formula & system & theory & remark & result \\
\hline
O2 on Ru(0001) with 2.9 preadsorbed C2H5 per nm² & 1.02 nm² cell & rev-vdW-DF2 & an adsorbed state may be short-lived; it may split as it lands; the search may have missed a lower arrangement of the layer & net Bader charge of the adsorbate -0.87 e; ΔWF on adsorption 0.29 eV; highest harmonic vibrational frequency of the adsorbate 683 cm^-1 \\
amorphous MoO3 with 4.1 OH per nm² (a model of molybdenum's native oxide) & reaction Hf(NMe2)4 → Hf(NMe2)3* + NMe2* (Hf(NMe2)4 = tetrakis(dimethylamido)hafnium) at a full inhibitor layer of butanethiol (bound by BuSH + OH* → C4H9S* + H2O; 4.1 per nm²), less one molecule per cell,, 1.46 nm² cell, gas at 10 Pa & transition-state theory on rev-vdW-DF2//r²SCAN+rVV10 & not checked against measurements; from a constrained structure, not a true saddle; one patch of a glass that a learned potential made; with estimated vibrations & log k (base 10, k in s⁻¹) for the surface reaction from the adsorbed state at 250 °C 3.7 \\